Relaxed structures from a DFT study of interstitial K in GaAl7N8 (Cm)

They can include metastable forms and reference structures, such as a clean host or a free molecule. Learned potentials proposed many of the starting structures, and made any amorphous part.

A periodic cell (Al28Ga4KN32, charge +1), relaxed in r2SCAN with forces of up to 0.11 eV/Å left:
65
Lattice="-5.0094 -6.2314 -5.3961 5.0094 -6.2314 5.3961 -5.0098 -6.2314 5.3975" pbc="T T T"
Al -4.941 -7.841 -2.669
N -4.112 -9.308 -1.803
N -4.408 -6.246 -1.827
Al -2.512 -6.197 -1.808
Al -2.486 -3.159 -1.804
Al -2.166 -9.196 -1.702
N -6.97 -9.375 -0.077
Al -5.049 -6.317 -0.07
Ga -4.967 -9.354 -0.047
N -1.966 -6.174 0.028
N -1.903 -3.186 0.038
N -1.948 -12.49 0.122
Ga -0.033 -12.487 0.129
N -1.899 -9.328 0.136
Al -0.038 -9.321 0.12
Al -2.837 -4.675 0.811
Al -7.49 -10.909 0.885
N -4.412 -10.933 0.912
Al -2.523 -10.905 0.946
N 0.636 -10.871 0.933
N -4.392 -7.763 0.92
N 0.614 -7.785 0.942
Al -2.503 -7.745 0.943
N 0.62 -1.627 0.944
N -1.891 -14.13 2.736
N -6.897 -13.914 2.652
Al -5.046 -13.92 2.67
N -6.898 -10.912 2.683
Al -5.005 -10.911 2.692
N -1.884 -10.905 2.724
Al 0.011 -10.902 2.712
Al -5.045 -7.89 2.671
N -1.899 -7.695 2.732
Al 0.054 -7.731 2.721
N -2.994 -4.665 2.695
Al 1.307 -4.674 2.702
K -0.859 -4.599 2.67
N 0.635 -9.328 3.529
Al -2.842 -15.512 3.648
Al -2.479 -12.497 3.564
N -4.367 -12.44 3.554
N -4.399 -9.379 3.585
Al -2.503 -9.32 3.561
N -4.693 -6.367 3.649
Al -2.807 -6.291 3.642
N 0.839 -6.247 3.617
N -4.734 -15.45 3.682
Al 2.8 -6.394 3.689
N -1.897 -12.57 5.336
N -1.944 -9.256 5.336
Ga -0.037 -9.249 5.319
N -1.904 -6.206 5.32
Ga -4.962 -12.421 5.404
Al -4.935 -9.39 5.398
Al 0.055 -6.222 5.357
Al -2.192 -10.916 6.115
N 0.286 -10.936 6.16
Al -2.511 -14.059 6.283
N -4.131 -10.877 6.271
Al -2.505 -7.753 6.281
N 0.629 -7.751 6.317
Al 2.518 -7.848 6.342
N -1.891 -14.127 8.051
N -1.878 -10.917 8.107
Al 0.119 -10.918 8.1

A periodic cell (Al28Ga4KN32, charge -1), relaxed in r2SCAN with forces of up to 0.14 eV/Å left:
65
Lattice="-5.0094 -6.2314 -5.3961 5.0094 -6.2314 5.3961 -5.0098 -6.2314 5.3975" pbc="T T T"
Al -4.967 -7.8 -2.729
N -4.48 -6.234 -1.903
N -4.327 -9.272 -1.779
Al -2.449 -9.311 -1.762
Al -2.449 -3.157 -1.762
Al -2.482 -6.233 -1.722
N -6.909 -12.465 0.031
Al -5.004 -12.465 0.004
N -1.958 -12.465 0.037
Ga -0.014 -12.465 0.023
N -6.978 -9.369 0.003
Ga -5.074 -9.368 -0.012
N -1.906 -9.317 0.045
Al 0.019 -9.302 0.035
Al -4.783 -6.233 0.019
Al 0.02 -3.165 0.036
N -1.906 -3.15 0.045
N -2.791 -6.234 0.096
Al -7.523 -10.91 0.915
N -4.394 -10.915 0.852
Al -2.502 -10.904 0.929
N 0.618 -10.877 0.892
N 0.618 -1.59 0.892
N -4.592 -7.87 1.022
Al -2.747 -7.899 0.959
N 0.758 -7.931 1.001
Al -2.747 -4.569 0.958
N 0.758 -4.536 1.002
K -0.874 -6.233 1.38
Al -4.979 -14.019 2.63
Al -4.979 -10.911 2.631
N -1.818 -14.1 2.682
N -6.888 -14.007 2.696
N -6.888 -10.923 2.696
Al 0.043 -10.898 2.668
N -1.817 -10.831 2.682
Al 0.112 -7.913 2.776
Al -5.062 -7.81 2.787
N -1.933 -7.844 2.757
N -1.934 -4.623 2.756
Al 0.112 -4.554 2.776
N -4.002 -12.465 3.062
Al -2.223 -12.465 3.526
Al -2.532 -15.551 3.627
N -4.435 -15.542 3.618
N -4.435 -9.388 3.619
Al -2.533 -9.38 3.627
N 0.683 -9.426 3.617
N -4.403 -6.233 3.581
N 0.58 -6.233 3.608
Al 2.48 -6.234 3.641
Al -2.521 -6.234 3.658
Ga -4.74 -12.466 4.776
N -1.829 -12.465 5.391
N -1.968 -9.329 5.398
Ga -0.064 -9.331 5.385
N 0.616 -7.784 6.248
Al -2.417 -14.016 6.327
Al -2.417 -10.914 6.326
Al -2.513 -7.789 6.311
Al 2.507 -7.795 6.325
N 0.418 -10.828 6.419
N -1.922 -14.021 8.182
N -1.923 -10.909 8.182
Al -0.053 -10.888 8.183

A periodic cell (Al28Ga4KN32, charge -3), relaxed in r2SCAN with forces of up to 0.34 eV/Å left:
65
Lattice="-5.0094 -6.2314 -5.3961 5.0094 -6.2314 5.3961 -5.0098 -6.2314 5.3975" pbc="T T T"
Al -4.948 -7.818 -2.765
N -4.467 -6.235 -1.926
Al -7.5 -9.34 -1.794
Al -2.45 -9.318 -1.765
Al -2.527 -6.234 -1.8
Al -2.451 -3.148 -1.767
N -4.322 -9.233 -1.718
N -6.907 -12.466 0.023
Ga -0.01 -12.47 0.019
N -6.95 -9.348 -0.021
Ga -5.054 -9.324 0.029
N -1.911 -9.33 0.045
Al -4.756 -6.234 0.006
N -2.697 -6.237 0.048
N -1.912 -3.138 0.044
Al -4.998 -12.466 0.075
N -1.964 -12.467 0.057
N 0.596 -10.866 0.843
N 0.597 -1.613 0.842
Al -7.553 -10.881 0.872
N -4.407 -10.876 0.862
Al -2.511 -10.904 0.947
Al -2.668 -7.864 0.937
Al -2.663 -4.609 0.934
N -4.53 -7.824 1.029
N 0.845 -8.133 1.247
N 0.843 -4.357 1.233
K -0.59 -6.247 1.284
N -6.927 -14.033 2.645
N -6.93 -10.894 2.639
Al 0.063 -10.882 2.633
Al -4.968 -14.05 2.701
N -1.795 -14.102 2.687
Al -4.971 -10.869 2.686
N -1.793 -10.829 2.688
N -1.868 -7.812 2.74
N -1.866 -4.658 2.735
Al -5.011 -7.781 2.79
N -3.961 -12.457 2.87
Al 0.112 -7.943 2.883
Al 0.113 -4.532 2.875
Al -2.265 -12.466 3.539
N -4.359 -15.611 3.58
Al -2.49 -9.362 3.605
N -4.357 -9.317 3.576
N -4.352 -6.234 3.588
Al -2.474 -6.234 3.636
N 0.686 -9.471 3.69
N 0.596 -6.236 3.674
Al 2.5 -6.235 3.662
Ga -5.052 -12.443 4.44
Al -4.984 -15.385 5.383
N -1.832 -12.466 5.407
Al -4.987 -9.556 5.376
N -1.941 -9.351 5.38
Ga -0.043 -9.376 5.436
Al -2.542 -7.818 6.273
N 0.601 -7.821 6.268
Al 2.496 -7.799 6.342
Al -2.428 -14.024 6.359
Al -2.425 -10.909 6.359
N 0.483 -10.878 6.43
N -1.86 -14.006 8.212
N -1.862 -10.924 8.213
Al -0.002 -10.917 8.189

A periodic cell (Al28Ga4KN32, charge -3, atomic moments summing to 1.1 μB), relaxed in r2SCAN with forces of up to 0.38 eV/Å left:
65
Lattice="-5.0094 -6.2314 -5.3961 5.0094 -6.2314 5.3961 -5.0098 -6.2314 5.3975" pbc="T T T"
Al -4.941 -7.792 -2.734
N -4.414 -6.235 -1.901
Al -2.454 -9.327 -1.761
Al -2.405 -6.235 -1.752
Al -2.454 -3.143 -1.761
N -4.324 -9.225 -1.719
N -6.905 -12.466 0.032
N -1.976 -12.466 0.047
Ga -0.027 -12.466 0.016
N -6.978 -9.345 -0.01
Ga -5.079 -9.287 0.012
N -1.895 -9.335 0.049
Al -4.721 -6.234 0.021
N -1.894 -3.134 0.049
Al -4.994 -12.466 0.059
N -2.672 -6.235 0.078
N -4.429 -10.843 0.811
Al -7.539 -10.891 0.893
N 0.608 -10.901 0.87
N 0.608 -1.569 0.87
Al -2.54 -10.921 0.965
Al -2.659 -7.874 0.959
N -4.505 -7.834 1.044
Al -2.659 -4.595 0.959
N 0.79 -8.148 1.229
K -0.597 -6.235 1.232
N 0.79 -4.322 1.229
Al -4.99 -14.042 2.629
N -3.942 -12.466 2.648
Al -4.99 -10.891 2.628
N -1.796 -14.099 2.702
N -6.91 -14.046 2.656
N -6.91 -10.886 2.656
Al 0.068 -10.909 2.662
N -1.796 -10.834 2.702
Al -5.035 -7.787 2.784
N -1.885 -7.817 2.755
N -1.884 -4.653 2.755
Al 0.082 -7.947 2.879
Al 0.083 -4.522 2.879
N -4.405 -15.589 3.599
Al -2.519 -15.558 3.615
Al -2.305 -12.466 3.57
Al -2.519 -9.374 3.615
N -4.405 -9.344 3.599
N -4.37 -6.235 3.59
Al -2.484 -6.235 3.644
Al 2.482 -6.235 3.649
N 0.686 -9.476 3.678
N 0.581 -6.235 3.651
Ga -4.67 -12.466 4.444
Al -4.976 -15.505 5.432
N -1.732 -12.466 5.436
Al -4.976 -9.427 5.432
N -1.97 -9.355 5.386
Ga -0.07 -9.414 5.409
N 0.581 -7.858 6.207
Al -2.475 -14.003 6.333
Al -2.475 -10.93 6.333
Al -2.53 -7.809 6.289
N 0.504 -10.867 6.441
Al 2.47 -7.78 6.361
N -1.888 -14.007 8.196
N -1.888 -10.925 8.196
Al -0.027 -10.914 8.18

A periodic cell (Al28Ga4KN32, charge -2, atomic moments summing to 0.5 μB), relaxed in r2SCAN with forces of up to 0.25 eV/Å left:
65
Lattice="-5.0094 -6.2314 -5.3961 5.0094 -6.2314 5.3961 -5.0098 -6.2314 5.3975" pbc="T T T"
Al -4.968 -7.806 -2.744
N -4.484 -6.233 -1.909
Al -2.457 -9.318 -1.76
Al -2.525 -6.234 -1.769
Al -2.457 -3.15 -1.76
N -4.332 -9.241 -1.737
N -6.915 -12.465 0.03
Al -5.009 -12.465 0.042
N -1.972 -12.465 0.05
Ga -0.023 -12.465 0.022
N -6.974 -9.357 -0.006
Ga -5.075 -9.334 0.013
N -1.911 -9.322 0.047
Al 0.019 -9.247 0.022
Al -4.779 -6.234 0.018
Al 0.02 -3.219 0.022
N -1.911 -3.146 0.047
N -2.737 -6.233 0.068
Al -7.544 -10.896 0.895
N -4.41 -10.887 0.851
Al -2.517 -10.901 0.938
N 0.6 -10.877 0.871
N 0.6 -1.589 0.872
Al -2.707 -7.875 0.951
N -4.561 -7.841 1.032
Al -2.708 -4.591 0.951
N 0.788 -8.053 1.151
N 0.788 -4.41 1.154
K -0.712 -6.232 1.317
Al -4.985 -14.053 2.644
Al -4.985 -10.879 2.646
N -1.817 -14.102 2.687
N -6.917 -14.024 2.669
N -6.917 -10.907 2.67
Al 0.041 -10.893 2.652
N -1.818 -10.828 2.687
Al 0.098 -7.934 2.841
Al -5.045 -7.793 2.792
N -1.905 -7.821 2.75
N -1.905 -4.645 2.751
Al 0.098 -4.532 2.843
N -3.989 -12.466 2.917
Al -2.259 -12.465 3.534
N -4.406 -15.581 3.601
Al -2.521 -15.564 3.617
Al -2.521 -9.365 3.617
N -4.406 -9.349 3.601
N -4.386 -6.234 3.589
Al -2.504 -6.233 3.649
N 0.577 -6.233 3.647
N 0.678 -9.456 3.657
Al 2.477 -6.234 3.654
Ga -4.956 -12.469 4.513
N -1.845 -12.464 5.4
Ga -0.066 -9.365 5.407
N -1.965 -9.341 5.389
N 0.6 -7.813 6.246
Al -2.446 -14.018 6.347
Al -2.447 -10.911 6.347
Al -2.535 -7.803 6.291
Al 2.493 -7.798 6.334
N 0.449 -10.857 6.428
N -1.899 -14.012 8.2
N -1.899 -10.918 8.2
Al -0.036 -10.906 8.188

A periodic cell (Al28Ga4KN32, atomic moments summing to 0.6 μB), relaxed in r2SCAN with forces of up to 0.16 eV/Å left:
65
Lattice="-5.0094 -6.2314 -5.3961 5.0094 -6.2314 5.3961 -5.0098 -6.2314 5.3975" pbc="T T T"
Al -4.957 -7.861 -2.578
N -3.965 -9.308 -1.889
Al -2.094 -9.216 -1.754
N -4.397 -6.211 -1.839
Al -2.515 -6.189 -1.821
Al -2.498 -3.144 -1.818
N -7.186 -9.38 -0.062
Ga -4.936 -9.088 -0.066
Al -5.044 -6.351 -0.081
Al -4.921 -12.459 0.004
N -1.944 -6.174 -0.009
N -1.917 -3.149 0.005
Al 0.025 -3.14 0.041
N -1.976 -12.464 0.107
N -1.869 -9.307 0.116
Al -0.004 -9.322 0.111
Ga -0.059 -12.484 0.153
Al -2.733 -4.674 0.827
Al -7.544 -10.912 0.903
Al -2.541 -10.859 0.919
N -4.444 -10.842 0.864
N 0.585 -7.758 0.94
N 0.778 -4.64 0.89
N 0.59 -10.883 0.955
Al -2.431 -7.721 0.954
N 0.588 -1.614 0.983
N -4.277 -7.639 1.061
N -6.874 -13.884 2.632
Al 1.263 -4.677 2.65
N -1.933 -14.111 2.716
Al -5.046 -13.897 2.655
N -6.902 -10.895 2.679
Al -5.011 -10.871 2.668
N -1.911 -10.888 2.714
Al -0.012 -10.89 2.72
Al -5.039 -7.862 2.718
Al 0.052 -7.716 2.723
N -2.908 -4.666 2.664
N -1.872 -7.705 2.755
N -4.37 -12.415 3.534
N 0.625 -9.314 3.523
K -0.873 -4.541 3.543
N -4.777 -15.47 3.632
Al -2.898 -15.483 3.604
Al -2.484 -12.485 3.558
N -4.409 -9.364 3.62
Al -2.512 -9.313 3.572
Al -2.807 -6.304 3.616
N 0.854 -6.26 3.621
Al 2.792 -6.373 3.665
N -4.681 -6.331 3.679
N -1.92 -12.538 5.337
N -1.955 -9.261 5.349
Ga -0.032 -9.276 5.324
N -1.913 -6.211 5.33
Ga -4.988 -12.404 5.395
Al -2.245 -10.911 6.119
N 0.356 -10.946 6.127
Al -2.54 -14.047 6.27
Al -2.534 -7.75 6.293
N 0.63 -7.755 6.314
Al 2.515 -7.832 6.325
N -1.883 -14.114 8.039
Al 0.155 -10.94 8.039
N -1.875 -10.959 8.051

A periodic cell (Al28Ga4KN32, charge +1), relaxed in r2SCAN with forces of up to 0.14 eV/Å left:
65
Lattice="-5.0094 -6.2314 -5.3961 5.0094 -6.2314 5.3961 -5.0098 -6.2314 5.3975" pbc="T T T"
Al -5.018 -7.792 -2.677
N -4.4 -9.361 -1.857
Al -7.53 -9.371 -1.822
Al -2.512 -9.307 -1.798
Al -2.54 -6.264 -1.803
N -4.435 -6.216 -1.819
Al -2.185 -3.261 -1.706
Ga -5.058 -9.416 -0.06
Al -4.931 -12.425 0.015
N -6.978 -9.42 -0.042
N -1.925 -9.3 0.027
Al 0.017 -9.31 0.034
N -1.982 -6.272 0.018
Ga 0 -6.269 0.033
N -1.964 -12.442 0.128
Ga -0.05 -12.448 0.14
N -1.913 -3.135 0.137
Al -0.051 -3.139 0.125
N -4.67 -7.764 0.771
Al -2.755 -7.791 0.85
Al -7.535 -10.937 0.894
N 0.757 -7.818 0.929
N 0.596 -4.675 0.95
N 0.625 -1.595 0.941
N -4.389 -10.915 0.953
Al -2.501 -10.849 0.951
N 0.6 -10.843 0.953
Al -2.506 -4.72 0.95
N -6.917 -14.013 2.693
Al -5.025 -14.018 2.711
N -1.905 -14.024 2.732
N -6.911 -11.013 2.657
Al -5.067 -11.011 2.692
N -1.911 -10.813 2.743
Al 0.044 -10.849 2.736
Al -4.883 -7.781 2.68
N -2.957 -7.799 2.693
Al 1.234 -7.789 2.7
N -1.913 -4.757 2.741
Al 0.041 -4.726 2.732
K -0.897 -7.823 3.399
N -4.418 -15.549 3.612
N -4.384 -12.491 3.577
Al -2.495 -12.438 3.579
Al -2.871 -9.441 3.63
N 0.895 -9.411 3.617
N 0.855 -6.181 3.643
Al -2.843 -6.147 3.63
N -4.751 -9.464 3.681
N -4.717 -6.114 3.652
Al 2.792 -6.077 3.686
Al -0.047 -12.408 5.343
N -1.972 -9.334 5.326
N -1.915 -6.245 5.325
N -1.919 -12.381 5.356
Ga 0.066 -9.402 5.412
Al -2.28 -14.014 6.141
Al -2.529 -10.876 6.293
Al -2.494 -7.787 6.294
N 0.579 -7.765 6.315
Al 2.476 -7.793 6.349
N 0.614 -10.967 6.352
N -1.923 -14.012 8.096
N -1.904 -10.797 8.055
Al -0.057 -10.807 8.092

A periodic cell (Al28Ga4KN32, atomic moments summing to 0.6 μB), relaxed in r2SCAN with forces of up to 0.11 eV/Å left:
65
Lattice="-5.0094 -6.2314 -5.3961 5.0094 -6.2314 5.3961 -5.0098 -6.2314 5.3975" pbc="T T T"
Al -5.009 -7.74 -2.768
Al -7.475 -9.429 -1.839
N -4.382 -9.256 -1.831
Al -2.528 -9.285 -1.792
N -4.392 -6.259 -1.781
Al -2.502 -6.258 -1.801
Al -2.526 -3.235 -1.792
N -6.931 -9.393 -0.056
N -2.527 -12.491 0.036
N -1.887 -9.373 -0.005
Ga -5.005 -9.31 -0.011
Al -4.979 -6.262 0.012
N -1.965 -6.259 0
N -1.886 -3.145 -0.006
N -6.564 -12.49 0.057
Al -4.576 -12.49 0.148
Ga -0.369 -12.491 0.297
N 0.616 -7.865 0.765
N 0.615 -4.652 0.766
Al -7.364 -10.957 0.901
Al -2.547 -10.865 0.942
N 0.744 -10.891 0.866
Al -2.461 -7.806 0.943
Al -2.463 -4.712 0.941
N 0.744 -1.623 0.866
N -4.403 -10.817 0.977
N -4.391 -7.745 1.006
Al 0.003 -11.009 2.627
Al 0.271 -7.974 2.575
Al 0.264 -4.545 2.575
Al -4.984 -14.084 2.724
N -1.909 -14.081 2.705
N -6.867 -14.02 2.725
N -6.863 -10.961 2.723
Al -4.981 -10.895 2.724
N -1.906 -10.896 2.705
Al -5.311 -7.856 2.663
N -1.682 -7.831 2.676
N -1.684 -4.687 2.674
N -4.358 -12.49 3.517
N 0.593 -6.259 3.479
Al 2.599 -6.26 3.54
N -4.413 -15.711 3.553
Al -2.467 -12.488 3.557
N 0.629 -9.495 3.567
N -4.411 -9.27 3.555
Al -2.464 -9.318 3.56
Al -1.22 -6.259 3.596
K -3.403 -6.253 3.845
Al -4.98 -15.663 5.343
Ga -5.037 -12.49 5.334
N -1.923 -9.355 5.345
Al -4.979 -9.317 5.344
N -1.881 -12.49 5.367
Ga 0.004 -9.44 5.387
Al -2.538 -14.076 6.166
Al -2.539 -10.906 6.168
Al 2.46 -7.887 6.337
Al -2.353 -7.791 6.298
N 0.616 -11.008 6.401
N 0.605 -7.931 6.374
N -2.179 -14.187 7.978
N -2.178 -10.796 7.979
Al -0.302 -10.895 8.057
N -0.528 -12.491 9.052

A periodic cell (Al28Ga4KN32, charge -1), relaxed in r2SCAN with forces of up to 0.18 eV/Å left:
65
Lattice="-5.0094 -6.2314 -5.3961 5.0094 -6.2314 5.3961 -5.0098 -6.2314 5.3975" pbc="T T T"
Al -5 -7.807 -2.731
N -4.496 -6.243 -1.917
Al -7.379 -9.403 -1.759
N -4.347 -9.28 -1.798
Al -2.406 -3.151 -1.783
Al -2.492 -9.278 -1.749
Al -2.584 -6.197 -1.745
N -1.602 -3.117 -0.077
N -1.888 -12.443 -0.001
N -6.908 -9.416 0.014
Ga -4.984 -9.379 0.013
N -1.869 -9.27 0.024
Al -4.853 -6.209 -0.01
N -2.829 -5.992 0.102
Al -1.357 -4.987 0.698
N -4.35 -10.974 0.884
Al -7.483 -10.931 0.914
Al -2.467 -10.874 0.88
N 0.651 -10.873 0.892
N 0.763 -7.931 0.944
N -4.468 -7.833 0.942
Al -2.571 -7.684 0.881
N 0.747 -4.585 0.949
N 0.657 -1.522 0.917
N -1.869 -14.114 2.632
N -1.85 -7.772 2.639
N -6.87 -13.988 2.718
Al -4.958 -14.04 2.664
Al -4.964 -10.954 2.672
N -6.873 -10.943 2.699
N -1.855 -10.887 2.657
Al 0.024 -10.906 2.658
Al -4.997 -7.799 2.689
Al 0.054 -7.817 2.654
N -1.607 -4.724 2.726
Al 0.283 -4.673 2.774
N -4.235 -12.508 3.402
Al -2.384 -12.512 3.523
N -4.37 -9.369 3.491
Al -2.514 -9.326 3.469
N -4.341 -6.207 3.505
N -4.384 -15.635 3.582
N 0.669 -9.38 3.568
N 0.636 -6.316 3.619
Al 2.488 -6.3 3.635
Al -2.395 -6.217 3.554
Ga -4.789 -12.632 5.269
N -1.946 -12.602 5.299
Al -4.707 -9.289 5.333
Ga -0.249 -9.282 5.262
N -2.156 -9.231 5.285
Al -4.963 -15.575 5.396
Al 0.04 -6.263 5.389
Ga -4.95 -6.21 5.369
N -1.863 -6.227 5.39
N 0.662 -7.822 6.249
Al 2.654 -7.792 6.222
Al -2.401 -14.07 6.291
Al -2.273 -10.954 6.262
N -0.358 -10.894 6.323
Al -2.498 -7.727 6.317
K 1.674 -10.097 6.76
N -1.866 -14.03 8.119
Al -0.253 -10.945 8.183
N -2.102 -10.916 8.266

A periodic cell (Al28Ga4KN32, charge -1), relaxed in r2SCAN with forces of up to 0.17 eV/Å left:
65
Lattice="-5.0094 -6.2314 -5.3961 5.0094 -6.2314 5.3961 -5.0098 -6.2314 5.3975" pbc="T T T"
Al -5.01 -7.761 -2.779
N -4.599 -9.372 -1.921
Al -7.329 -9.329 -1.94
Al -2.71 -9.292 -1.873
N -4.402 -6.262 -1.795
Al -2.5 -6.27 -1.757
K -0.911 -10.669 -0.363
N -2.808 -12.298 -0.039
N -6.992 -9.289 -0.023
Ga -4.877 -9.252 -0.01
N -2.716 -9.284 0.012
N -1.944 -6.265 0.035
N -1.861 -3.074 0.031
Ga 0.197 -0.328 0.223
N 0.75 -7.845 0.918
Al -2.668 -7.734 0.946
Al -2.468 -4.661 0.872
N 0.615 -4.713 0.87
Al -7.054 -11.02 1
N -4.846 -10.891 1.048
Al -2.976 -10.836 1.025
N -4.588 -7.628 1.015
N 0.961 -1.888 1.065
N -1.902 -10.881 2.605
Al 0.089 -10.943 2.621
Al -0.025 -7.853 2.621
Al -0.055 -4.72 2.613
N -1.875 -13.959 2.659
N -1.916 -7.824 2.658
N -1.908 -4.707 2.651
Al -4.93 -14.075 2.756
N -6.824 -14.04 2.785
Al -5.018 -7.737 2.821
N -6.886 -10.921 2.894
Al -5.057 -10.906 2.881
N 0.469 -6.274 3.425
N 0.632 -9.364 3.527
Al 2.335 -6.206 3.542
N -4.236 -15.619 3.597
N -4.34 -12.484 3.579
Al -2.457 -12.436 3.566
N -4.377 -9.332 3.632
Al -2.471 -9.349 3.584
Al 2.514 -9.333 3.639
Al -2.419 -6.257 3.622
N -4.303 -6.217 3.609
N -1.857 -9.406 5.34
Al -3.871 -15.628 5.445
Ga -4.997 -12.555 5.401
N -1.884 -12.396 5.364
Al -0.009 -12.405 5.373
Al -4.951 -9.364 5.434
Ga 0.056 -9.369 5.367
N -1.739 -6.332 5.367
Al 0.221 -6.296 5.357
Al 2.575 -7.649 6.24
Al -2.506 -10.874 6.278
N 0.667 -10.94 6.28
Al -2.255 -7.856 6.321
N -3.969 -17.185 6.414
Al -2.313 -13.9 6.364
N 0.603 -7.867 6.377
Al 0.121 -10.931 8.045
N -1.901 -10.874 8.086
N -1.898 -13.982 8.183

A periodic cell (Al28Ga4KN32, charge -2, atomic moments summing to 0.5 μB), relaxed in r2SCAN with forces of up to 0.23 eV/Å left:
65
Lattice="-5.0094 -6.2314 -5.3961 5.0094 -6.2314 5.3961 -5.0098 -6.2314 5.3975" pbc="T T T"
Al -5.018 -7.722 -2.609
N -4.366 -9.306 -1.831
Al -2.486 -9.34 -1.808
Al -2.486 -6.2 -1.824
N -4.446 -6.097 -1.789
N -1.876 -6.21 -0.071
N -6.933 -12.449 0.028
Ga -0.043 -12.4 0.039
N -7.005 -9.344 0.048
Ga -5.07 -9.333 -0.027
N -1.928 -9.321 0.011
Al -0.016 -9.326 0.044
N -1.559 -3.095 0.097
N -4.442 -10.956 0.786
Al -2.587 -10.918 0.803
N -4.461 -7.725 0.781
Al -2.595 -7.699 0.792
Al -7.527 -10.889 0.962
N 0.576 -10.825 1.005
N 0.586 -7.826 0.975
N 0.601 -4.751 0.991
Al -2.229 -4.718 1.042
N 0.551 -1.416 1.05
Al -5.044 -14.145 2.598
Al -4.829 -11.028 2.59
N -2.201 -11.02 2.606
Al -4.809 -7.614 2.595
N -2.187 -7.58 2.581
N -6.96 -13.987 2.719
N -1.891 -14.04 2.749
N -6.772 -10.91 2.691
Al -0.328 -10.896 2.661
Al -0.253 -7.713 2.654
Al 0.079 -4.673 2.765
N -1.777 -4.613 2.847
N -4.534 -9.326 3.436
N -4.423 -12.575 3.525
Al -2.369 -9.281 3.513
N -0.478 -9.269 3.503
Al -2.52 -15.564 3.644
Al -2.57 -12.536 3.612
Al -6.37 -9.302 3.605
N 0.574 -6.294 3.581
Al 2.481 -6.288 3.601
Al -2.57 -6.113 3.627
N -4.405 -15.57 3.674
N -4.435 -6.133 3.651
K 1.477 -9.94 4.318
N -2.7 -9.248 5.337
Ga -4.974 -12.5 5.365
N -1.98 -12.505 5.404
Al -0.043 -12.288 5.435
Al -0.005 -6.309 5.359
N 3.046 -6.234 5.382
Al -4.609 -9.303 5.519
Ga -0.514 -9.487 5.887
Al -2.489 -10.893 6.296
N 0.728 -7.76 6.256
Al 2.61 -7.814 6.313
Al -2.602 -7.712 6.344
Al -2.528 -14.029 6.362
N 0.99 -11.222 6.565
N -1.8 -13.994 8.1
Al -0.025 -10.824 8.06
N -1.974 -10.948 8.157

A periodic cell (Al28Ga4KN32, charge +1), relaxed in r2SCAN:
65
Lattice="-5.0094 -6.2314 -5.3961 5.0094 -6.2314 5.3961 -5.0098 -6.2314 5.3975" pbc="T T T"
Al -4.998 -7.781 -2.702
Al -7.461 -9.426 -1.84
N -4.371 -9.27 -1.798
Al -2.521 -9.278 -1.783
N -4.405 -6.259 -1.789
Al -2.506 -6.259 -1.806
Al -2.522 -3.239 -1.783
N -6.652 -12.49 0.03
N -6.957 -9.409 -0.04
N -1.889 -9.375 -0.006
Ga -5.017 -9.337 0.008
Al -4.975 -6.259 0.019
N -1.969 -6.259 -0.005
N -1.888 -3.143 -0.007
N -2.252 -12.491 0.128
Ga -0.303 -12.491 0.101
Al -4.697 -12.49 0.171
N 0.615 -7.87 0.775
N 0.616 -4.647 0.775
Al -7.439 -10.972 0.893
N 0.629 -10.963 0.883
Al -2.447 -7.814 0.932
Al -2.446 -4.704 0.932
N 0.63 -1.554 0.883
N -4.385 -10.861 0.975
Al -2.535 -10.856 0.956
N -4.388 -7.76 0.999
Al 0.302 -7.972 2.592
Al -5.324 -7.884 2.638
Al 0.303 -4.546 2.592
Al -4.991 -14.075 2.726
N -1.881 -14.067 2.709
N -6.882 -14.018 2.702
N -6.883 -10.963 2.702
Al 0.011 -10.968 2.694
Al -4.991 -10.906 2.728
N -1.882 -10.913 2.71
N -1.646 -7.841 2.665
N -1.645 -4.676 2.666
N -4.362 -12.491 3.526
N -4.41 -15.704 3.555
Al -2.471 -12.491 3.574
N 0.638 -9.479 3.598
N -4.41 -9.275 3.555
Al -2.452 -9.323 3.556
K -3.376 -6.259 3.598
Al -1.209 -6.259 3.591
N 0.62 -6.259 3.573
Al 2.622 -6.259 3.57
Al -4.994 -15.661 5.349
Ga -5.038 -12.489 5.343
Al -4.994 -9.318 5.348
N -1.877 -12.49 5.38
Ga -0.007 -9.415 5.404
N -1.947 -9.34 5.356
Al -2.542 -14.072 6.172
Al -2.541 -10.908 6.173
Al -2.428 -7.777 6.289
N 0.622 -10.99 6.396
N 0.624 -7.889 6.369
Al 2.474 -7.894 6.353
N -2.197 -14.184 7.992
Al -0.314 -10.865 8.034
N -2.196 -10.797 7.993
N -0.5 -12.49 8.962
